According to r²SCAN, InTlCd<sub>2</sub>La<sub>4</sub> [R-3m] has a bare plasma frequency ω<sub>pl</sub> of 2.64 eV, a v<sub>F</sub>,rms of 4.02 ×10⁵ m/s, an interconnect figure of merit ρλ of 33.4 ×10⁻¹⁶ Ω m², a minimum plasma energy ħω_p of 2.63 eV, a maximum plasma frequency of 2.64 eV and a best-axis ρλ of 33.3 ×10⁻¹⁶ Ω m².
At the r²SCAN level, AgRuY<sub>2</sub> [P4/mmm] shows a bare plasma frequency ω<sub>pl</sub> of 4.79 eV, a v<sub>F</sub>,rms of 6.10 ×10⁵ m/s, an interconnect figure of merit ρλ of 13.9 ×10⁻¹⁶ Ω m², a minimum plasma energy ħω_p of 4.22 eV, a maximum plasma frequency of 5.77 eV and a best-axis ρλ of 10.1 ×10⁻¹⁶ Ω m².
According to r²SCAN, GaZnEu<sub>2</sub> [Fm-3m] has a bare plasma frequency ω<sub>pl</sub> of 2.87 eV, a v<sub>F</sub>,rms of 3.32 ×10⁵ m/s and an interconnect figure of merit ρλ of 23.1 ×10⁻¹⁶ Ω m².
At the r²SCAN level, Ga<sub>5</sub>Ru<sub>6</sub>Ti [Cmmm] shows a bare plasma frequency ω<sub>pl</sub> of 4.66 eV, a v<sub>F</sub>,rms of 3.81 ×10⁵ m/s, an interconnect figure of merit ρλ of 9.92 ×10⁻¹⁶ Ω m², a minimum plasma energy ħω_p of 4.16 eV, a maximum plasma frequency of 4.94 eV and a best-axis ρλ of 9.01 ×10⁻¹⁶ Ω m².
At the r²SCAN level, Mg5Al7O16 [P2/m] shows a bare plasma frequency ω<sub>pl</sub> of 0.69 eV, a v<sub>F</sub>,rms of 0.85 ×10⁵ m/s, an interconnect figure of merit ρλ of 93.4 ×10⁻¹⁶ Ω m², a minimum plasma energy ħω_p of 0.52 eV, a maximum plasma frequency of 0.91 eV and a best-axis ρλ of 57.2 ×10⁻¹⁶ Ω m².
According to r²SCAN, Pt<sub>3</sub>SrO<sub>4</sub> [Pm-3n] has a bare plasma frequency ω<sub>pl</sub> of 1.71 eV, a v<sub>F</sub>,rms of 3.39 ×10⁵ m/s and an interconnect figure of merit ρλ of 61.7 ×10⁻¹⁶ Ω m².
According to r²SCAN, In<sub>5</sub>FeLa [P4/mmm] has a bare plasma frequency ω<sub>pl</sub> of 2.97 eV, a v<sub>F</sub>,rms of 5.06 ×10⁵ m/s, an interconnect figure of merit ρλ of 30.4 ×10⁻¹⁶ Ω m², a minimum plasma energy ħω_p of 2.87 eV, a maximum plasma frequency of 3.15 eV and a best-axis ρλ of 29.1 ×10⁻¹⁶ Ω m².
According to r²SCAN, Mn<sub>4</sub>LaSi<sub>2</sub> [Cmmm] has a bare plasma frequency ω<sub>pl</sub> of 3.05 eV, a v<sub>F</sub>,rms of 3.56 ×10⁵ m/s, an interconnect figure of merit ρλ of 20.5 ×10⁻¹⁶ Ω m², a minimum plasma energy ħω_p of 2.89 eV, a maximum plasma frequency of 3.19 eV and a best-axis ρλ of 19.0 ×10⁻¹⁶ Ω m².